Q: What does r²SCAN+rVV10 give for the reaction O-H* + ZrCl4 → O-ZrCl3* + HCl at a full inhibitor layer of butanethiol (bound by BuSH + OH* → C4H9S* + H2O; 3.3 per nm²), less one molecule per cell, on amorphous HfO2 with 6.7 OH/nm² (1.19 nm² cell) (remark: not checked against measurements; an unconfirmed saddle; one patch of a glass that a learned potential made)?
A: The E_TS relative to the separated reactants is -0.72 eV, the activation energy E_a referenced to the adsorbed state is 0.98 eV and the E_TS(inhibited) − E_TS(uninhibited), each at its best site is 0.95 eV.

Q: What does r²SCAN+rVV10 give for the reaction Ru(tmm)(CO)3 → Ru(tmm)(CO)2* + CO* (Ru(tmm)(CO)3 = tricarbonyl(trimethylenemethane)ruthenium) at a full inhibitor layer of butanoic acid (bound by nPrCOOH → C4H7O2* + ½ H2; 6.1 per nm²), less one molecule per cell, on pristine Cu(111) (1.48 nm² cell) (remark: not checked against measurements; an unconfirmed saddle; the inhibitors move aside, over an unknown barrier)?
A: The E_TS relative to the separated reactants is 1.29 eV, the activation energy E_a referenced to the adsorbed state is 1.79 eV and the E_TS(inhibited) − E_TS(uninhibited), each at its best site is 1.92 eV.

Task: estimate the rev-vdW-DF2//r²SCAN+rVV10 result for the reaction Mo(NtBu)2(NMe2)2 → Mo(NtBu)2(NMe2)* + NMe2* (Mo(NtBu)2(NMe2)2 = bis(tert-butylimido)bis(dimethylamido)molybdenum) at a full inhibitor layer of butanethiol (bound by BuSH → C4H9S* + ½ H2; 6.1 per nm²), less one molecule per cell, on pristine W(110) (1.48 nm² cell) (remark: not checked against measurements; a surface atom is drawn up, over an unknown barrier; from a constrained structure, not a true saddle; the reference layer relaxed to a lower form).
Answer: E_TS relative to the separated reactants 6.17 eV, activation energy E_a referenced to the adsorbed state 6.84 eV and E_TS(inhibited) − E_TS(uninhibited), each at its best site 10.92 eV

Q: What does r²SCAN+rVV10 give for the reaction [C3H4F3S]* + MoCl5 → Cl* + [C3H4F3S]MoCl4 at a full inhibitor layer of CF3C2H4SH (bound by CF3C2H4SH → C3H4SF3* + ½ H2; 5.6 per nm²), less one molecule per cell, on TiN(100) (clean surface) (1.78 nm² cell) (remark: not checked against measurements; from a constrained structure, not a true saddle; the top may be a constrained point on the way into the layer)?
A: The E_TS relative to the separated reactants is 0.47 eV.